Calculated properties

| Compound | Symmetry | Case | Functional | Remark | Result |
|---|---|---|---|---|---|
| In4GaAs5 | Imm2 | - | PET-OMat-S (machine-learned potential) | - | ΔH_f -0.25 eV per atom |
| wurtzite BP | P63mc | +1.5% equibiaxial strain in (10-10) | r2SCAN | - | strain-induced change in total energy 7.192 meV/atom; avg. in-plane stress (+ = tension) 6.598 GPa |
| Hf2SnS4Se2 | P-3m1 | - | rVV10 | - | calculated lowest direct band-gap energy E_dir 0.838 eV |
| BaYCuS3 | Cmcm | - | PBEsol | doubtful | ε_s 15.1 |
| Mo2Cr3Fe | R-3m | +1.5% uniaxial strain along [11-20] | PET-OMat-S (machine-learned potential) | - | frequency of the lowest Γ-point optical mode (negative values denote imaginary frequencies) 125.6 1/cm |
| Ga6PAs4Sb | P3m1 | - | PBEsol | without LO-TO splitting | highest phonon wavenumber at q = 0 (without LO–TO splitting) 344 1/cm |
| PbSi4C5 | P3m1 | - | PET-MAD-S 1.6 (machine-learned potential) | - | ΔH_f 0.21 eV per atom |
| ordered CuZn2Ge0.5Si0.5 | P-6m2 | in the Rh2Zn4GeSi lattice | r2SCAN+D3(BJ) | - | mean density of states in a window of roughly ±0.2 eV centred on E_F 0.294 states/eV per atom |
| ZrTiZnN | P2/m | - | HSE06 | - | polycrystalline longitudinal sound velocity 6.369 km s⁻¹; polycrystalline transverse sound velocity 3.710 km s⁻¹; Θ_D (elastic) 500.3 K |
| ZnCd2C3N6 | C2/m | +2% biaxial strain in the (010) plane, other dimensions held | r2SCAN | - | frequency of the lowest Γ-point optical mode (negative values denote imaginary frequencies) 78.87 1/cm; average ε_∞ 4.246; directionally averaged long-wavelength refractive index 2.061 |
| TaRuCo | P63/mmc | pressurized to 6 GPa | PET-OMat-S (machine-learned potential) | without LO-TO splitting | highest phonon wavenumber at q = 0 (without LO–TO splitting) 258 1/cm |
| ordered Fe4CoSn0.5Si0.5 | I4/mmm | - | HSE06 | - | mean atomic volume 12.9 Å^3/atom |
| Pt3Te4Se2 | R3 | - | SCAN+rVV10 | - | ΔH_f -0.50 eV per atom |
| Sc2Cd | Cmcm | - | PBEsol | - | mean density of states in a window of roughly ±0.2 eV centred on E_F 1.198 states/eV per atom; Voigt–Reuss–Hill shear modulus 31.07 GPa; polycrystalline Young's modulus (Hill) 80.58 GPa; ν_H 0.297; polycrystalline longitudinal sound velocity 4.587 km s⁻¹; polycrystalline transverse sound velocity 2.466 km s⁻¹ |
| FeAu2Rh | I-4m2 | pressurized to 4 GPa | PBEsol | - | mean atomic volume 14.6 Å^3/atom |
| Rb2AuBr | P4/mmm | - | PET-OMat-S (machine-learned potential) | - | Voigt–Reuss–Hill shear modulus 7.75 GPa; polycrystalline Young's modulus (Hill) 19.33 GPa; elastic constant C11 27.11 GPa; elastic constant C12 5.58 GPa; elastic constant C13 4.94 GPa; elastic constant C33 29.46 GPa |